Simulation summary

LDA gives ordered Rb0.5K0.5HCl2 (space group I422) a compression modulus of 21 GPa.

HSE06 gives Pd2Cu2Sn (space group I4mm) a compression modulus of 126 GPa.